| Formula | Method | Remark | Result |
|---|---|---|---|
| Br atom transfer from adsorbed SiBr2Cl to the Si-terminated Mo3Si(110) surface, leaving SiBrCl* | r2SCAN+rVV10//rev-vdW-DF2 | the same calculation in rev-vdW-DF2 missed its lab check | barrier height from the adsorbed reactant to the transition state 0.23 eV |
| reaction AlCpCl2* → AlCpCl* + Cl* on Al/Ni-terminated NiAl(110) | rev-vdW-DF2 | this method missed its lab check | barrier height from the adsorbed reactant to the transition state 0.34 eV; apparent activation energy relative to the gas-phase reactant -1.33 eV |
| reaction AlCpCl* → AlCl* + (Cp)* on Al/Ir-terminated IrAl(110) | r2SCAN+rVV10//rev-vdW-DF2 | the same calculation in rev-vdW-DF2 missed its lab check | barrier height from the adsorbed reactant to the transition state 0.56 eV |
| COH* → OH* + C* on Co/Si-terminated CoSi(100) | r2SCAN+rVV10//rev-vdW-DF2 | the same calculation in rev-vdW-DF2 missed its lab check; the slab's lower magnetic state isn't used | barrier height from the adsorbed reactant to the transition state 1.01 eV |
| the reaction SiF4* → SiF3* + F* on Ru(0001) | RPBE//rev-vdW-DF2 | DFT didn't follow the whole path; the reactant is unbound in this method, so this means little | barrier height from the adsorbed reactant to the transition state 1.01 eV |
| decomposition of surface-bound AlH(CH3)F to surface-bound AlHF and CH3 on aluminum-terminated Al3Ta(110) | RPBE//rev-vdW-DF2 | - | barrier height from the adsorbed reactant to the transition state 0.94 eV; apparent activation energy relative to the gas-phase reactant -0.51 eV |
| surface reaction SiCl3F* → SiCl3* + F* on the Ni-terminated δ-Ni2Si(100) surface (axes b < a < c) | optB88-vdW//rev-vdW-DF2 | the same calculation in rev-vdW-DF2 missed its lab check; only an estimate, as no saddle converged | barrier height from the adsorbed reactant to the transition state 1.03 eV; apparent activation energy relative to the gas-phase reactant 0.10 eV |
| the reaction CH2CCH* → CH2* + CHC* on Si-terminated NiSi2(111) | optB88-vdW//rev-vdW-DF2 | the same calculation in rev-vdW-DF2 missed its lab check | barrier height from the adsorbed reactant to the transition state 2.10 eV |
| dissociation step MoO2(NH2)Br(ad) → MoO2Br(ad) + NH2(ad) on β-Mo2N(001) with mixed Mo/N termination | r2SCAN+rVV10//rev-vdW-DF2 | the same calculation in rev-vdW-DF2 missed its lab check | barrier height from the adsorbed reactant to the transition state 0.94 eV |
| AlH(CH3)Br* → AlHBr* + CH3* step on the Al-terminated (110) facet of γ-TiAl | rev-vdW-DF2 | this method missed its lab check | barrier height from the adsorbed reactant to the transition state 0.41 eV; apparent activation energy relative to the gas-phase reactant -1.42 eV |
| loss of one Br atom from adsorbed WBr5 to the W(110) surface, leaving WBr4* and Br* | r2SCAN+rVV10//rev-vdW-DF2 | the same calculation in rev-vdW-DF2 missed its lab check; it probably has a faster way to split; further bonds break past the saddle | barrier height from the adsorbed reactant to the transition state 0.02 eV; apparent activation energy relative to the gas-phase reactant -6.73 eV |
| reaction SiF2I* → SiFI* + F* on Si-terminated ZrSi2(021) (axes c < a < b) | RPBE//rev-vdW-DF2 | - | barrier height from the adsorbed reactant to the transition state 1.01 eV |